Calculated properties

With r2SCAN, we obtain for Ni2Al2Ge (nickel aluminum germanide) in P-3m1, No. 164 a lowest optical-branch frequency at the BZ center (negative for an imaginary mode) of 135.4 cm^-1. Calculations on C2 Hg1 N2 S2 in C2/m, No. 12 with optPBE-vdW yield a lowest optical-branch frequency at the BZ center (negative for an imaginary mode) of 33.57 cm^-1. With r2SCAN+D3(BJ), we obtain for Al2Te5 (aluminum telluride) in Cmc21, No. 36 (+2% biaxial strain parallel to (001)) a lowest optical-branch frequency at the BZ center (negative for an imaginary mode) of 17.00 cm^-1. With SevenNet-l3i5+D3(BJ) (machine-learned potential), we obtain for Ga1 Ge1 Sb1 Se1 in P3m1, No. 156 a lowest optical-branch frequency at the BZ center (negative for an imaginary mode) of 41.01 cm^-1. Calculations on RuCu3 intermetallic in P-6m2, No. 187 with PBEsol yield a lowest optical-branch frequency at the BZ center (negative for an imaginary mode) of 84.31 cm^-1, a 300 K lattice-scattering resistivity in the basal plane of 15.20 micro-ohm cm, a c-axis resistivity due to electron-phonon scattering at room temperature of 21.05 micro-ohm cm, an electron-phonon coupling constant λ of 0.836 and an electron mean free path (EMFP) at room temperature of 5.575 nm. Calculations on Al1 B1 Ga3 P5 in R3m, No. 160 (-2.25% uniaxial deformation along [11-20], cell otherwise fixed) with HSE06 yield a lowest optical-branch frequency at the BZ center (negative for an imaginary mode) of 63.66 cm^-1. Calculations on Cu1 Hg1 Li1 S4 Si1 in I-4, No. 82 with PBEsol yield a lowest optical-branch frequency at the BZ center (negative for an imaginary mode) of 49.52 cm^-1. With MACE-MPA-0 (machine-learned potential), we obtain for TaMo6 intermetallic in R-3m, No. 166 (-2% biaxial strain parallel to (0001)) a lowest optical-branch frequency at the BZ center (negative for an imaginary mode) of 149.8 cm^-1. Calculations on K3VO4 (potassium vanadium oxide) in I-42m, No. 121 with PBEsol yield a lowest optical-branch frequency at the BZ center (negative for an imaginary mode) of 67.37 cm^-1, an ε_∞ (isotropic average) of 2.617, a directionally averaged long-wavelength refractive index of 1.618 and a birefringence Δn (n_e − n_o) of 0.000. With PET-MAD-S 1.6 (machine-learned potential), we obtain for ordered Mg0.2Zn0.8Se in R3m, No. 160 a lowest optical-branch frequency at the BZ center (negative for an imaginary mode) of 35.14 cm^-1. With PBEsol, we obtain for C1 Cs1 F1 O3 Pb1 in P-6m2, No. 187 (+1% biaxial strain parallel to (0001)) a lowest optical-branch frequency at the BZ center (negative for an imaginary mode) of 39.57 cm^-1. Calculations on Cs2Hg3Zr2S8 (cesium mercury zirconium sulfide) in P-1, No. 2 with MACE-MPA-0 (machine-learned potential) yield a lowest optical-branch frequency at the BZ center (negative for an imaginary mode) of 23.47 cm^-1.